First-principles data

We ran PBE on substitutional N on the C site (next to 6 Nb) in ZrNb₃C₄ [R-3m] (on 1 of 16 sublattice sites) (remark: doubtful: it includes the strain energy of another functional's geometry) and found that its substitution energy is -1.05 eV.